Within HSE06 on r²SCAN geometries, a Ga atom (bonded to 4 O; 3.24 Å from the defect) at an O vacancy holding one H (charge -1; as H on metal; the missing O was bonded to 2 Ga and 1 Zn; nearest metals Zn at 1.2 Å, Ga at 1.8 Å, Ga at 2.2 Å, Zn at 3.1 Å and Zn at 3.6 Å) in In-Ga-Zn oxide (amorphous, 1:3:2 metal atomic ratio) (remark: such values missed their lab check; a learned potential made the glass; metals trap two of the electrons, and in HSE06 such forms are almost never as stable as charge +1; includes a lasting rearrangement of the glass) is found to have a quadrupole coupling C_Q of ⁷¹Ga of -18.9 MHz.

Within HSE06 at r²SCAN's lattice, the vacancy paired with a H interstitial in elemental silicon (Si) (charge 0, Cs symmetry, local vibrational mode: the 3rd highest of 3, a bend or wag of H across its bond to Si) is found to have a harmonic wavenumber (64-site cell, one k-point) of 599 cm-1.

A Si atom (bonded to 3 C and Cl) of intact adsorbed SiMe3Cl on bare α-Al2O3(0001) (coverage 0.73 per nm²) was studied in HSE06 ΔSCF on r²SCAN+rVV10 geometries (remark: its lab check passed, but had no case like this; at best metastable, as a reacted form is lower), where its core-level Si 2p3/2 binding energy (from the vacuum level of the adsorbate-free surface, calibrated to one measured line) equals 107.09 eV.

D022 Al3Hf (after r2SCAN structural relaxation) was studied in r²SCAN, where its product ρλ of resistivity and mean free path (constant mean free path, along a) equals 14.8 ×10⁻¹⁶ Ω m², its product ρλ of resistivity and mean free path (constant mean free path, along c) equals 16.0 ×10⁻¹⁶ Ω m² and its product ρλ of resistivity and mean free path (constant mean free path, from the conductivity's mean over directions) equals 15.2 ×10⁻¹⁶ Ω m².

a freestanding Hf0.5Zr0.5O2 membrane with (011) faces and 8 cation layers, derived from the polar oIII polymorph (Pca2_1) (Ps along c, interleaved Hf and Zr atomic layers, H⁺(ads) on the negative surface and OH⁻(ads) on the positive, 1 each per 37 Å² cell) was studied in r²SCAN+rVV10 (remark: not checked against measurements), where its change from the bulk in the spacing between cation layers 1 and 2 (counted from the polarization's positive face) equals -21.9 %, its change from the bulk in the spacing between cation layers 2 and 3 (counted from the polarization's positive face) equals 10.3 %, its change from the bulk in the spacing between cation layers 3 and 4 (counted from the polarization's positive face) equals -3.1 %, its change from the bulk in the spacing between cation layers 4 and 5 (counted from the polarization's positive face) equals 2.6 %, its change from the bulk in the spacing between cation layers 5 and 6 (counted from the polarization's positive face) equals -2.3 % and its change from the bulk in the spacing between cation layers 6 and 7 (counted from the polarization's positive face) equals 4.6 %.

the surface reaction CH3C(CH)CHC(CH)CH3* + O* ⟶ CH3C(C)CHC(CH)CH3* + OH* on the Ru(10-15) slab was studied in harmonic transition-state theory on RPBE//rev-vdW-DF2, where its log10 of the forward rate constant in s⁻¹ (200 °C, per site at unit coverages) equals 2.6, its log10 of the forward rate constant in s⁻¹ (300 °C, per site at unit coverages) equals 4.4, its log10 of the forward rate constant in s⁻¹ (400 °C, per site at unit coverages) equals 5.7 and its log10 of the backward rate constant in s⁻¹ (300 °C, per site at unit coverages) equals 3.7.

Within r²SCAN+rVV10, initially bare amorphous HfO2, after adsorbing 10.0 HBr per nm² (1.20 nm² cell) (remark: a rebuilt layer, which a real surface needn't reach; one patch of a glass that a learned potential made) is found to have a shift of the vacuum level from the unmodified surface (against the potential deep in the slab) of 0.89 eV.

Butanethiol adsorbed on amorphous Si3N4 with 4.3×10¹⁴ cm⁻² NH2 and 4.3×10¹⁴ cm⁻² NH (in-plane cell area 1.16 nm²) was studied in optB88-vdW//r²SCAN+rVV10 (remark: not checked against measurements; one patch of a glass that a learned potential made; the slab has a lower form), where its molecular adsorption energy (negative if bound) equals -0.87 eV.

Within r²SCAN, the 14 O atoms (those within 4 Å of the defect) at an O vacancy holding two H (charge 0; as two H on metals; the missing O was bonded to 3 In and 1 Zn; nearest metals Zn at 1.9 Å, In at 2.2 Å, In at 2.2 Å, In at 2.3 Å and Ga at 3.1 Å) in amorphous InGaZnO4 (cooled at 3 K/ps) (remark: not checked against measurements; a learned potential made the glass) is found to have a mean initial-state O 1s binding-energy shift (relative to the same atoms without the defect) of 0.15 eV.

Within GGA-PBEsol, anatase-type TiO2 containing 1 oxygen vacancy and 2 Ti-site La for every 16 formula units (minimum-energy configuration among those examined, symmetry P1, at zero applied stress, ideal anatase axes ordered a ≤ b) (remark: not checked against measurements; the anatase cell is partly reconstructed; an anion lies between two sites, so this means little; functionals give different space groups; includes local shifts around the defects) is found to have a mean polar displacement of Ti along a of 0.005 Å, a mean polar displacement of Ti along b of 0.017 Å and a mean polar displacement of Ti along c of 0.035 Å.

Within ωB97M-V//r²SCAN+rVV10, amorphous SiO2 bearing 4.1 Si-CH3 per nm², with adsorbed H2O (non-dissociative adsorption, θ = 0.69 nm⁻²) (remark: not checked against measurements; one small patch, and a learned potential made the glass) is found to have an adsorption energy (negative if bound) of -0.41 eV.

Within rev-vdW-DF2 on r²SCAN+rVV10 geometries, single tungsten atom on free-standing graphene with a divacancy whose 4 rim carbons each carry one H (remark: not checked against measurements; a trap on the path costs more to leave; assumes that the spin changes freely) is found to have a barrier to pass through the sheet from where it lands of 0.68 eV.

Within HSE06-D3(BJ)//r²SCAN+rVV10, the reaction OH* + H* → O* + H2(g) (elimination from an adsorbed fragment; the group's H leaves with the other site's H) at two neighbouring top atoms (Ga-OH and Ga-H) on otherwise H-terminated GaN(0001) (0.75 ML H coverage, 1.05 nm² surface cell) (remark: not checked against measurements; the surface rearranged as it relaxed) is found to have a reaction energy (to the separated products) of 1.40 eV, a reaction energy (to the adsorbed products, before desorption) of 1.27 eV and a desorption energy of the gaseous product of 0.13 eV.

Within RPBE ΔSCF on r²SCAN+rVV10 geometries, an O atom (in H2O; bonded to 2 H, and to Ir of the surface; donating an H bond to O) of reacted H2O2 (split into H2O (on Ir) and O (on Ir)) on bare (111)-oriented iridium surface (surface concentration Γ = 0.98 nm⁻²) (remark: other products may be lower) is found to have a core-level O 1s binding energy (from the Fermi level, calibrated to one measured line) of 533.19 eV.

P on Se's site in GeAsSe (Pnna) was studied in HSE (remark: not checked against measurements), where its zero phonon line (electron capture at charge 0) equals 1.17 eV, its relaxation energy (electron capture at charge 0) equals 0.20 eV, its mean phonon energy (electron capture at charge 0) equals 26 meV, its lower bound on the Huang Rhys factor (electron capture at charge 0) equals 7.6, its classical barrier to nonradiative capture (electron capture at charge 0) equals 1.19 eV and its emission peak if radiative (electron capture at charge 0) equals 0.97 eV.

Within HSE06-D3(BJ)//r²SCAN+rVV10, the reaction Mg* + Cl* + H2(g) → MgH* + HCl(g) at a top Mg atom (originally bonded to 5 Cl) on (10-14) facet of MgCl2 (1.56 nm² slab cell) (remark: not checked against measurements) is found to have a reaction energy of the ligand's uptake of 2.22 eV.

A Ga atom (bonded to 4 O at 1.88 to 2.15 Å and 1 N at 2.04 Å; bonded to the added N; 1.1 Å into the amorphous InGaZnO4 from the interface) at an O vacancy with added N (charge +1; 0.1 Å into the amorphous InGaZnO4 from the interface) in a stack of amorphous Al2O3 film on amorphous InGaZnO4 was studied in PBEsol ΔSCF on HSE06 geometries (remark: atoms' shifts narrowly missed their lab check; one small model of the interface; includes a wider rearrangement of the stack), where its core-level Ga 2p binding-energy shift (relative to the same atom without the defect) equals 0.16 eV, its initial-state part of the Ga 2p shift (relative to the same atom without the defect) equals 0.31 eV and its final-state (screening) part of the Ga 2p shift (relative to the same atom without the defect) equals -0.15 eV.

W(CO)6 adsorption on TiN(111) carrying a complete O overlayer in the positions of the next N plane (non-dissociative adsorption, θ = 1.08 nm⁻²) was studied in r²SCAN+rVV10 (remark: an idealized termination), where its shortest nonbonded distance from adsorbate O to surface Ti equals 3.48 Å.

An isolated 1.29 nm thick (100) slab of nickel monoaluminide (NiAl) (Pm-3m, #221) (9-layer slab, Al-terminated on both sides) was studied in PBEsol on rescaled r²SCAN geometries (remark: not checked against measurements), where its excess energy over the bulk crystal (0 K, surplus atoms referred to Al metal) equals 0.171 eV/atom and its excess energy per nominal surface area (0 K, surplus atoms referred to Al metal) equals 1.51 J/m².

A neutral P atom on C's site in 4H-SiC(000-1) covered by adsorbed hydrogen (A_cell = 0.98 nm²) was studied in HSE06-D3(BJ)//r²SCAN+rVV10 (remark: its k-points omit Γ, so the gap may be too wide), where its computed gap of the thin slab with its surface states (with P in the top atomic layer) equals 1.71 eV, its highest occupied level of the slab (with P in the top atomic layer, relative to vacuum) equals -3.38 eV, its lowest unoccupied level of the slab (with P in the top atomic layer, relative to vacuum) equals -1.66 eV, its computed gap of the thin slab with its surface states (with P in the top atomic layer, without that site's H) equals 3.69 eV, its highest occupied level of the slab (with P in the top atomic layer, without that site's H, relative to vacuum) equals -4.87 eV and its lowest unoccupied level of the slab (with P in the top atomic layer, without that site's H, relative to vacuum) equals -1.18 eV.

Within r²SCAN+rVV10, one NO molecule in non-crystalline SiOCN with 11 atom % H (represented by Si40O40N18C10H14) (at one cell's bottleneck, in a ring of 10 Si, 2 C, 2 N and 6 O atoms, centred 2.16 Å from the nearest atom of the undisturbed glass, closest contact N to O 2.30 Å, at the transition state) (remark: the glass is a bond-switching model; the search can miss sites where the gas takes an electron or reacts) is found to have a Bader charge of the molecule of -0.06 e, a share of the free molecule's spin that stays on it of 0.95, a bond length in the molecule of 1.166 Å, a largest displacement of an atom of the glass of 0.19 Å and a strain energy of the glass of 0.17 eV.

Within HSE06 on r²SCAN geometries, a Zn atom (bonded to 5 O at 1.92 to 2.38 Å) in In-Ga-Zn oxide (amorphous, 1:1:4 metal atomic ratio) (pristine structure from quench run 2) (remark: such values missed their lab check; a learned potential made the glass) is found to have a quadrupole coupling C_Q of ⁶⁷Zn of -16.7 MHz.

Within r²SCAN, interstitial Ag in amorphous TiSi (initially placed in the largest voids and relaxed, averaged over sites) (remark: a learned potential made the glass) is found to have a Bader charge of Ag (at the easiest hop's saddle) of -0.80 e, a Bader volume of Ag (at the easiest hop's saddle) of 19.3 Å³, a magnetic moment of Ag (at the easiest hop's saddle) of 0.0 μB and a distance from Ag to its nearest atom (at the easiest hop's saddle) of 2.39 Å.

the gas-phase reaction ZrCl(OH)3 → Zr(OH)3 + Cl was studied in PBE0-D3(BJ), where its Zr-Cl distance to the leaving ligand in the reactant equals 2.382 Å, its total Wiberg-Mayer bond order to the leaving ligand equals 0.88, its relaxed force constant of the bond that breaks equals 207 N/m, its Bader charge on the leaving ligand in the reactant equals -0.69 e and its electronic dissociation energy to unrelaxed fragments equals 523 kJ/mol.